HfCl4 adsorbed on a full inhibitor layer of 1,3-diisopropylimidazol-2-ylidene (bound by IiPr → IiPr*; 1.3 per nm²), less one molecule per cell, on bare Cu(111) (1.48 nm² cell) was studied in optB88-vdW//r²SCAN+rVV10 (remark: not checked against measurements), where its energy of molecular adsorption, with negative values meaning bound equals -1.25 eV.